DFT results

Within r2SCAN, monoclinic Ga2Au7Ba2 (C2/m) is found to have a reflectance (450 nm) of 49 %, a reflectance (550 nm) of 51 %, a reflectance (633 nm) of 55 % and a reflectance (650 nm) of 55 %.

triclinic Ca(H2PO4)2·H2O (P-1) was studied in r²SCAN+rVV10, where its mean Bader charge (Ca) equals 1.68 e, its mean Bader charge (H) equals 0.66 e, its mean Bader charge (P) equals 3.88 e and its mean Bader charge (O) equals -1.49 e.